First-principles data

HSE06 hybrid DFT gives a missing O atom complexed with Ta replacing Zr in m-ZrO2 (charge 0, spin 1/2, on the O site with 4 Zr at a mean 2.21 Å, about C1 symmetry, nucleus: Zr with 6 O at 2.08 to 2.22 Å, 3.34 Å from the atom with the most spin) (remark: not checked against measurements) a CQ(⁹¹Zr) of -40.8 MHz and a η of 0.71.